Rb₂MnHgCl₆ in R3̄, No. 148
functional: r2SCAN+rVV10
remark: not the ground state; doubtful: it includes the strain energy of another functional's geometry
ΔH_f: -1.71 eV per atom

LiAgC2 in P-6m2, (11-20) surface, 7.5 Å film
functional: HISS
ionisation energy: 7.73 eV